DFT results

Formula	Symmetry	System	Functional	Remark	Result
MoN	Pnma	dissolved Co, rich limits set by the pure elements or spontaneous vacancies, ignoring other compounds	DFT-r2SCAN	not checked against measurements; the perfect host can distort, which makes this less sure; this route is in doubt	Mo-rich equilibrium activation enthalpy of interstitial diffusion, with its most stable site as the zero of energy 6.12 eV; N-rich equilibrium activation enthalpy of interstitial diffusion, with its most stable site as the zero of energy 7.15 eV
the gas-phase ion-pair formation e⁻ + TaEtCl → TaEt⁺ (rearranged) + Cl⁻ + e⁻	-	-	PBE0-D3(BJ)//ωB97X-D3(BJ)	not checked against measurements; a ground state's spin is unsure	thermodynamic threshold (T = 0 K) 8.09 eV
MoBr₃ adsorbed on tetragonal MoSi₂(110) with mixed Mo/Si termination	-	-	r²SCAN+rVV10//rev-vdW-DF2	the same calculation in rev-vdW-DF2 missed its lab check on binding energies	adsorption free energy in the harmonic approximation at 200 °C and 10 Pa -3.45 eV; adsorption free energy in the harmonic approximation at 300 °C and 10 Pa -3.16 eV; adsorption free energy in the harmonic approximation at 400 °C and 10 Pa -2.87 eV
the gas-phase dissociation Sc(SiH3)3 → Sc(SiH3)2 + SiH3	-	-	CCSD(T)//ωB97X-D3(BJ)	not checked against measurements	bond strength (BDE, 0 K) 2.41 eV
otherwise hydrogen-terminated Si(110) surface	-	band of the rock of CH3 bonded to Si (mixed with the wag of SiH2 bonded to C and Si; Si-C stretch of CH3 bonded to Si; the lower in wavenumber of 2 such; one mode per cell) at the reacting site after the step SiH3CH3(g) → SiH2CH3* + H* (at two bonded surface atoms (bare Si and bare Si)), cell covering 1.3 square nanometres	r²SCAN+rVV10	the product may have lower forms	ω_harm 675 cm-1; harmonic wavenumber after deuteration (H → D) 502 cm-1
the Σ9 (114)[1-10] symmetric tilt grain boundary in bcc W	-	-	DFT-PBEsol	not checked against measurements	W_sep 5.66 J/m2
cubic SiC (3C, F-43m) with 3.7% of the carbon atoms replaced by nitrogen (1.8×10²¹ cm⁻³)	-	neutral dopants on a regular lattice, r2SCAN cell of the dopant-free crystal, SOC off	LAK on r²SCAN geometries	not checked against measurements	EF − EC 0.676 eV
amorphous SiO₂ with 4.1×10¹⁴ OH/cm²	-	reaction O-H* + O-Hf(NEt2)3* → (O)2Hf(NEt2)2* + HNEt2 (later ligand exchange; following O-H* + Hf(NEt2)4 → O-Hf(NEt2)3* + HNEt2; the grafted Hf is bonded to one O of the surface), cell cross-section 1.45 nm² parallel to the surface	RPBE//r²SCAN+rVV10	not checked against measurements; one patch of a glass that a learned potential made	best-site reaction energy, products separated -0.99 eV